With HSE06-D3(BJ)//r²SCAN+rVV10, we obtain for the reaction O-H* + MoO2Cl2 → O-MoO2Cl* + HCl (first ligand exchange) on hydroxylated hexagonal La<sub>2</sub>O<sub>3</sub>(0001) (10.0 OH nm⁻²) (1.20 nm² surface cell) (remark: not checked against measurements; a more strongly bound state lies off this path; other bonds change too) a binding energy before reaction (negative if bound) of -3.17 eV.